transition-state theory on optB88-vdW//r2SCAN+rVV10 gives the reaction BuSH → SBu* + H* (by S-H scission, opening one of the surface's Si-O bonds; BuSH = butanethiol) on a-SiO$_{2}$ slab with 4.1 surface OH per nm² (surface cell area 1.45 nm², p = 10 Pa) (remark: r2SCAN+rVV10 missed its lab check on sticking probabilities; a lower path may exist; one patch of a glass that a learned potential made; the product can fall back, so it assumes a further step that takes 1 s; the slab has a lower form; with estimated vibrations) a log10 of the site-normalised net rate (s⁻¹) at 150 °C, parallel reactions not considered of -9.7, a log10 of the site-normalised net rate (s⁻¹) at 250 °C, parallel reactions not considered of -10.5, a log10 of the site-normalised net rate (s⁻¹) at 350 °C, parallel reactions not considered of -11.2 and a log10 of the site-normalised net rate (s⁻¹) at 450 °C, parallel reactions not considered of -11.6.